First-principles data

compound & system & functional & remark & Bader effective charge of the struck germanium atom before momentum transfer [e] & pre-recoil average Bader net charge of the germanium atoms bonded to it [e] \\
\hline
(100)-oriented Ge slab with a 2×1 reconstruction and every dimer atom singly terminated by Cl & recoil ejection of GeCl from the surface, center-of-mass impulse on GeCl along the outward normal, with its Ge atom 2.03 Å below the highest atom and 3 Ge-Ge bonds to the substrate, cell area 1.28 nm², T = 0 K & r²SCAN & Bader's method divides the host's own bonds unreliably & 0.48 & 0.15 \\